Calculated properties

Formula; Space group; System; Functional; Result
HfTi2Se6; -; sheet, +2.4% uniaxial strain in its plane, at right angles to a shortest lattice vector; TPSS; computed band gap 0.0 eV
δ-tungsten mononitride; No. 187; -; PBE+SOC; "electronic density of states near the Fermi level (within about 0.2 eV) 0.528 states/eV per atom; average Fermi velocity 6.581 10⁵ m/s"